Simulation summary

tetragonal WSi<sub>2</sub>(110) ∥ 3C-SiC(111) (Si-terminated) coincidence interface with Ti on an Si site, one solute atom per 0.71 nm², matched at 4:9 surface cells, rotated by 0.2°, SiC strained by -1.7% and -2.5% / DFT (r2SCAN) (remark: not checked against measurements; an idealized interface, with no sites tried inside the SiC; includes a transfer of charge that parted faces wouldn't have) / free-surface segregation energy from a substitutional site in bulk WSi2 (negative if bound) (solute on the SiC fracture surface) 0.08 eV